formula; space group; system; method; remark; result
Cs4F12NbPt; P-3m1, trigonal; -; PBE; -; density of states within about 0.4 eV of the Fermi energy 0.341 states/eV per atom
LiVO2; I41/amd; -; PBE; -; "density of states within about 0.4 eV of the Fermi energy 0.508 states/eV per atom; highest spin magnetic moment among all atomic sites 1.520 μB"
Al3B3N4Sb2; Amm2; -; PBE+D3(BJ); doubtful; density of states within about 0.4 eV of the Fermi energy 0.224 states/eV per atom
VMoSe5; Pm; at 2.5 GPa; PBE; doubtful: the cells may differ in a second way, such as a distortion that only some of them made, so their differences needn't come from the stated change; density of states within about 0.4 eV of the Fermi energy 0.622 states/eV per atom
AuCu5Sn6; P-3m1, trigonal; at 8 GPa; r²SCAN+rVV10; -; density of states within about 0.4 eV of the Fermi energy 0.280 states/eV per atom
CuI2P2Ru2; F-43m, cubic; -; PBEsol; -; density of states within about 0.4 eV of the Fermi energy 0.441 states/eV per atom
Ge3Ni6Si3Zr; P-6m2, hexagonal; -; PBEsol; -; density of states within about 0.4 eV of the Fermi energy 0.593 states/eV per atom
C3SiTaTi7; Cm, monoclinic; +4.5% shear strain between [001] and [010]; RPBE; -; density of states within about 0.4 eV of the Fermi energy 0.714 states/eV per atom
Nb4S3Se5; P3m1; +3% biaxial strain in the (0001) plane; PBE; doubtful: the average over energy may be far from the value at the Fermi level itself, and can even change the other way; density of states within about 0.4 eV of the Fermi energy 0.739 states/eV per atom
W3AlC2; P63/mmc; +1.12% shear strain between [11-20] and [0001]; PBEsol; -; "density of states within about 0.4 eV of the Fermi energy 0.649 states/eV per atom; strain energy 0.516 meV per atom; shearing stress 1.224 GPa"
FeCoSn2; P2/m; -; PBE; -; "density of states within about 0.4 eV of the Fermi energy 0.884 states/eV per atom; spin polarisation near the Fermi level -41.45 %; highest spin magnetic moment among all atomic sites 1.610 μB"
Nb2CN; Imma; +1% uniaxial strain along [100], other dimensions held; PBE; doubtful; density of states within about 0.4 eV of the Fermi energy 0.445 states/eV per atom
CoScSi; Pnma, orthorhombic; -; PW91; doubtful: the average over energy may be far from the value at the Fermi level itself, and can even change the other way; density of states within about 0.4 eV of the Fermi energy 0.549 states/eV per atom
NbO8W3; P2/m, monoclinic; -; revPBE; -; density of states within about 0.4 eV of the Fermi energy 0.367 states/eV per atom
Mn2NZn2; Cmmm, orthorhombic; -; PBE; -; "density of states within about 0.4 eV of the Fermi energy 0.604 states/eV per atom; highest spin magnetic moment among all atomic sites 3.582 μB"
Mo3S8Ti; P-6m2, hexagonal; -; r²SCAN+D3(BJ); -; density of states within about 0.4 eV of the Fermi energy 0.140 states/eV per atom
RbAu4Al6; P-6m2; on the lattice of RbAu4In6; PBEsol; -; density of states within about 0.4 eV of the Fermi energy 0.349 states/eV per atom
C8Mo3Si5; P3m1, trigonal; -; PBEsol; -; density of states within about 0.4 eV of the Fermi energy 0.406 states/eV per atom
Ti3VO8; C2/m; +3% uniaxial strain along [010]; PBE; doubtful; "density of states within about 0.4 eV of the Fermi energy 0.274 states/eV per atom; spin polarisation near the Fermi level 89.84 %"
ordered Hf0.25Zr0.75Se2; Cmmm, orthorhombic; -; PBE; -; density of states within about 0.4 eV of the Fermi energy 0.411 states/eV per atom
N3NbTaZr; C2/c, monoclinic; +1% uniaxial strain along [001]; PBE; -; "density of states within about 0.4 eV of the Fermi energy 0.348 states/eV per atom; strain energy 1.122 meV per atom; σ (uniaxial, tension positive) 3.168 GPa"
FeMn2Te3; R32, rhombohedral; -; PBE; -; "density of states within about 0.4 eV of the Fermi energy 1.014 states/eV per atom; spin polarisation near the Fermi level -40.41 %; highest spin magnetic moment among all atomic sites 3.606 μB"
Pt3Pd5Ge8; Pm; -; r2SCAN; -; density of states within about 0.4 eV of the Fermi energy 0.284 states/eV per atom
Cu12Sn2SiGe; Fmm2; -2% biaxial strain in the (010) plane; PW91; -; density of states within about 0.4 eV of the Fermi energy 0.254 states/eV per atom